Simulation summary

crystal & space group & theory & result & observed \\
\hline
hexagonal PdUAs & P6_3/mmc & DFT (r2SCAN) & volumetric mass density 10.95 g/cc; ΔE vs. competing phases 15 meV atom⁻¹; cohesive energy 5.04 eV/atom & - \\
trigonal Fe4BaRaO8 & P-31m & r²SCAN+U & volumetric mass density 5.29 g/cc & - \\
τ-AlMn & P4/mmm & DFT (r2SCAN) & volumetric mass density 4.90 g/cc; ΔE vs. competing phases -80 meV atom⁻¹; cohesive energy 3.73 eV/atom; total DOS at the Fermi energy 0.36 per eV per atom & AlMn (τ (L1_0), P4/mmm): density 5.2 g/cm³ \\
Ni2UO6 & P312 & r²SCAN+rVV10 & volumetric mass density 7.90 g/cc; cohesive energy 5.68 eV/atom & - \\
tetragonal Rh3MgH4 & P4/mmm & DFT (r2SCAN) & volumetric mass density 7.96 g/cc; cohesive energy 3.56 eV/atom; total DOS at the Fermi energy 0.37 per eV per atom & - \\
tetragonal Be5SiAs2 & I-4m2 & DFT (r2SCAN) & volumetric mass density 3.34 g/cc; ΔE vs. competing phases 148 meV atom⁻¹; cohesive energy 3.68 eV/atom; total DOS at the Fermi energy 0.01 per eV per atom & - \\
W2Te3Se & P-1 & r²SCAN+rVV10 & volumetric mass density 9.05 g/cc; ΔE vs. competing phases 12 meV atom⁻¹; cohesive energy 4.73 eV/atom; total DOS at the Fermi energy 0.17 per eV per atom & - \\
CdClF & P213 & BEEF-vdW & volumetric mass density 4.84 g/cc & - \\
orthorhombic HgK2As2 & Pbcn & DFT (r2SCAN) & volumetric mass density 3.87 g/cc; ΔE vs. competing phases 103 meV atom⁻¹; cohesive energy 1.99 eV/atom & - \\
orthorhombic BaLi2Ge & Pmmn & DFT (PBE) & volumetric mass density 3.67 g/cc; ΔE vs. competing phases -17 meV atom⁻¹; cohesive energy 2.62 eV/atom; total DOS at the Fermi energy 0.12 per eV per atom & - \\
cubic Cs2SBr6 & Fm-3m & r²SCAN+rVV10 & volumetric mass density 4.36 g/cc; ΔE vs. competing phases -9 meV atom⁻¹; cohesive energy 2.49 eV/atom & - \\
orthorhombic HgIBr & Cmc2_1 & r²SCAN+rVV10 & volumetric mass density 6.32 g/cc; ΔE vs. competing phases 6 meV atom⁻¹; cohesive energy 1.66 eV/atom & - \\